crystal, symmetry, case, functional, remark, result
B3N2P, P3m1, -, optB86b-vdW, -, DOS near EF (about ±0.4 eV) 0.029 states/eV per atom
C1 Hf3 N2, "Fmmm, #69", -, DFT-PBE, -, DOS near EF (about ±0.4 eV) 0.224 states/eV per atom
Ir1 Pt3 Si4, "Pm, #6", "Ga_Si (site 1 of 4), 25% Ga doping", RPBE, -, DOS near EF (about ±0.4 eV) 0.189 states/eV per atom
As1 Ga4 N2 P1, "P3m1, #156", "neutral Ga_P, 32 atoms per supercell", PBE+D3(BJ), -, DOS near EF (about ±0.4 eV) 0.120 states/eV per atom
C5 Hf1 Ta4, "C2/m, #12", "neutral Vac_C (next to 2 Hf and 4 Ta), 30 atoms per supercell", r2SCAN+D3(BJ), -, DOS near EF (about ±0.4 eV) 0.282 states/eV per atom
rock salt HfC, "Fm-3m, #225", -, SCAN, doubtful, DOS near EF (about ±0.4 eV) 0.124 states/eV per atom
C2 Nb1 Ta1, "P4/mmm, #123", -, revPBE, -, DOS near EF (about ±0.4 eV) 0.347 states/eV per atom; TaC–NbC mixing energy (Fm-3m endmembers as reference) -1.926 meV per atom
Co2 Si2 Ti1 V1, "Pmn2_1, #31", -, DFT-PBE, -, DOS near EF (about ±0.4 eV) 0.812 states/eV per atom